According to r2SCAN, Ca2ScSbO6 (space group P21/c, no. 14) has a lattice thermal conductivity along the a axis at 300 K from the Boltzmann transport equation with r2SCAN of 6.70 W/mK, a b-axis lattice thermal conductivity at 300 K from the Boltzmann transport equation with r2SCAN of 6.79 W/mK, a r2SCAN BTE lattice thermal conductivity along c at 300 K of 7.19 W/mK, a cutoff MFP giving half of the total lattice thermal conductivity at 300 K by the BTE with the r2SCAN meta-GGA of 43.9 nm, an average lattice thermal conductivity κ_L at 300 K without isotope scattering (Boltzmann transport equation, r2SCAN) of 6.99 W/mK and a proportion of heat-carrying phonon scattering due to four-phonon interactions in an r2SCAN BTE calculation at 300 K of 8.8 %.
According to r2SCAN, Sr2SnO4 (space group P42/ncm, no. 138) has an E_form of -2.64 eV/atom.